KMnBiCl6 (P312) (spins alternating (0001) planes) was studied in HSE06, where its largest spin moment on one atom equals 4.577 μB.
Within HSE06, FeSi2 (P6/mmm) is found to have a largest spin moment on one atom of 3.058 μB.
Within r2SCANh, PuRb₂O₂Cl₄ (C2/m) is found to have a largest spin moment on one atom of 2.263 μB.
VInCaF₆ (P312) was studied in optPBE-vdW, where its largest spin moment on one atom equals 1.855 μB.
VNiLa₂O₆ (R3̄) was studied in HSE06, where its largest spin moment on one atom equals 1.700 μB.
NbFeSr₂O₆ (C2/m) was studied in HISS (remark: not the ground state), where its largest spin moment on one atom equals 4.250 μB.
PtCr₂WC (P4/mmm) was studied in HSE03, where its largest spin moment on one atom equals 2.621 μB.
CoBaF₆ (R3̄m) was studied in HSE06, where its largest spin moment on one atom equals 3.614 μB.